First-principles data

Formula & Space group & Functional & Remark & Mixing enthalpy with respect to P63mc AlN and P63mc ScN [meV atom⁻¹] \\
\hline
ordered Sc$_{0.75}$Al$_{0.25}$N & Imm2, #44 & GGA-PBEsol & doubtful: the cell and its end members may not have kept one structure & 100.2 \\